| formula | symmetry | case | measured | theory | remark | calculated band gap [eV] |
|---|---|---|---|---|---|---|
| TiCo2P2 | I4/mmm, #139 | - | - | HSE06 | - | 0.00 |
| TiTa5NiPt | Pmm2, #25 | - | - | PBEsol | - | 0.00 |
| Ba2Al2O5 | P4/mmm, #123 | on the lattice of Ba2Sc2O5 | - | HSE06 | - | 2.25 |
| Ti4CrC2N3 | R3m, #160 | - | - | HSE06 | - | 0.00 |
| ordered GeS0.25Te0.75 | R3m, #160 | -0.5% biaxial strain in the (0001) plane | - | HSE06 | - | 0.43 |
| BaCu2SiSe4 | I222, #23 | - | BaCu2SiSe4 (trigonal): band gap 2.62 eV (single crystal) | HSE06 | - | 1.75 |
| HgP2 | R3m, #160 | - | - | rev-vdW-DF2 | - | 0.61 |
| Pd6NiAg | P4/mmm | -0.5% uniaxial strain along [001] | - | PBEsol | - | 0.00 |
| BN | R3m | - | BN (h-BN, P63/mmc): band gap 5.9 eV (approximate) | LDA | - | 5.20 |
| CaSn2Te3 | P-3m1, #164 | - | - | B3LYP | - | 1.60 |
| ordered Sn0.5Ge0.5 | C2/m, #12 | -3.6% biaxial strain in the (010) plane | - | r2SCAN | - | 0.00 |
| B7NP3As3 | R3m, #160 | - | - | optB88-vdW | doubtful: the gap is so narrow that the bands may be crossed or inverted | 0.09 |
| Pr2ZnSi | P4/mmm, #123 | - | - | HSE06 | - | 0.00 |
| C4H20B4Cl2N2O6 | P-1, #2 | +1.6% uniaxial strain along [010] | - | DD-RSH-CAM | - | 8.29 |
| Mg2ZnAs2 | Ibam, #72 | +3% uniaxial strain along [001] | - | r2SCAN | - | 0.00 |
| Cd2Hg2ZnSe5 | I-4m2, #119 | +2% uniaxial strain along [001] | - | B1WC | - | 0.62 |
| Sn3PbO8 | Pm, #6 | +1% biaxial strain in the (001) plane | - | HSE06 | - | 1.73 |
| SrAg2C2O6 | P-3, #147 | - | - | rev-vdW-DF2 | - | 2.16 |
| MnCo4Al2In | Pmmm, #47 | - | - | HSE06 | - | 0.00 |
| Pb3Sn3S4Se2 | P3m1, #156 | -2% uniaxial strain along [11-20] | - | LDA | doubtful: the cells may differ in a second way, such as a distortion that only some of them made, so their differences needn't come from the stated change | 0.19 |
| ordered Cd0.75Hg0.25Te | Fmm2, #42 | +0.75% uniaxial strain along [110] | Cd0.75Hg0.25Te (alloy, F-43m): optical gap 1.15 eV (film, electrodeposited as x = 0.72, annealed at 300 C with Hg loss, optical absorption) | PBEsol | doubtful: it relaxed to a cell whose proportions differ from the given one's by over 8% | 0.24 |
| Ru2VO6 | P-421m, #113 | - | - | HSE06 | - | 0.00 |
| TiRuAl | Amm2 | -3% uniaxial strain along [001] | - | r2SCAN | - | 0.00 |
| HgCdSTe | R3m, #160 | -1% biaxial strain in the (0001) plane | - | M08-SO | - | 1.53 |